| Compound | Symmetry | System | Method | Result |
|---|---|---|---|---|
| wurtzite AlN | P6_3mc | aluminum–nitrogen divacancy, q = +1, S = 1/2, approximately C1 symmetry | HSE06 | net spin on all the Al atoms 0.01 electrons; net spin on all the N atoms 0.99 electrons |
| alpha-Al2O3 | - | Y on the Al site, q = +1, S = 1/2, approximately C1 symmetry | PBEsol on HSE06 geometries | net spin on all the Al atoms -0.01 electrons; net spin on all the O atoms 1.00 electrons; net spin on all the Y atoms 0.01 electrons |